Simulation summary

With ωB97M-V without VV10//ωB97X-D3(BJ), we obtain for gaseous Al(allyl)3 (name: tris(allyl)aluminium) (remark: not checked against measurements) an orientationally averaged static electronic polarizability of 20.8 Å³.
Calculations on a C atom (in C6H16HfN2; bonded to 3 H and C; one of 2 alike) of reacted Hf(NEtMe)4 (split into C6H16HfN2 (on O and Si) and 2 × C3H8N (on Si)) on dried amorphous SiO2 substrate with exposed, strained silicon sites and 1.4 × 10¹⁴ free OH groups per cm² (coverage = 0.69/nm2) with r2SCAN ΔSCF on r2SCAN+rVV10 geometries (remark: not checked against measurements; one small patch, and a learned potential made the glass; the surface is metastable, as it has a lower form; other products may be lower) yield a C 1s core-level shift vs. C bound to 3 H and another C in gas-phase TEMAH of -0.08 eV, an initial-state part of the C 1s shift (relative to C bonded to 3 H and C in gaseous Hf(NEtMe)4) of 0.60 eV and a final-state (screening) part of the C 1s shift (relative to C bonded to 3 H and C in gaseous Hf(NEtMe)4) of -0.68 eV.
With r2SCAN-D4//ωB97X-D3(BJ), we obtain for the gas-phase dissociative electron attachment e⁻ + GeH3(NEt2) → GeH2(NEt2)⁻ + H (remark: not checked against measurements) a thermodynamic threshold (T = 0 K) of 1.74 eV.
Calculations on gaseous AuI (name: gold monoiodide) with PBE0-D3(BJ)//ωB97X-D3(BJ) (remark: not checked against measurements; probably a little low, as the bonds to iodine come out too short) yield an EA (vertical) of 1.94 eV and a vertical detachment energy of the anion of 2.18 eV.
Calculations on an O atom (bonded to 2 In and 2 Ga at 1.87 to 2.22 Å) in a-In–Ga–Zn–O with cation ratio In:Ga:Zn = 4:1:1 (non-defective cell, melt-quench realization 4) with LAK on r2SCAN geometries (remark: such values missed their lab check; a learned potential made the glass) yield a ¹⁷O quadrupolar coupling constant C_Q of 2.89 MHz.
With rev-vdW-DF2, we obtain for In_Sn in free-standing puckered monolayer SnS (remark: one charge is never the lowest in HSE06 (negative U); such values missed their lab check) an E(+1/0) - E_VBM of 0.63 eV, an E_CBM - E(+1/0) of 0.88 eV, a (+1/0) charge transition level relative to the vacuum level of -4.16 eV, an E(0/-1) - E_VBM of 0.53 eV, an E_CBM - E(0/-1) of 0.97 eV and a (0/-1) charge transition level relative to the vacuum level of -4.26 eV.
With RPBE//r2SCAN+rVV10, we obtain for the reaction CuCl2(PMe3)2* → CuCl2(PMe3)2(g) at the added Cu atom (originally bonded to 3 Cu) on adatom on Cu(111) (cell area 1.37 nm²) (remark: not checked against measurements; a state may be metastable) an E_des of the etch product of 0.60 eV.
Calculations on substitutional Pd in C in Fd-3m, No. 227 (defect density 1e20 cm-3, -1 charge state, 3 unpaired spins, electron-phonon scattering not included) with HSE06 (partly with r2SCAN force constants) + T-matrix and Boltzmann transport (remark: the same calculation in r2SCAN missed its lab check on dopants that give free carriers; leaves out scattering by the defect's spin or reorientation; from a small supercell, whose images affect the defect strongly) yield an average inverse relaxation time for phonon-defect scattering at 4 THz (force-constant change ΔK only) of 0.24 ns⁻¹, an average inverse relaxation time for phonon-defect scattering at 6 THz (force-constant change ΔK only) of 1.3 ns⁻¹, an average inverse relaxation time for phonon-defect scattering at 8 THz (force-constant change ΔK only) of 5.0 ns⁻¹, an average inverse relaxation time for phonon-defect scattering at 12 THz (force-constant change ΔK only) of 140 ns⁻¹, an average inverse relaxation time for phonon-defect scattering at 16 THz (force-constant change ΔK only) of 140 ns⁻¹ and an average inverse relaxation time for phonon-defect scattering at 24 THz (force-constant change ΔK only) of 110 ns⁻¹.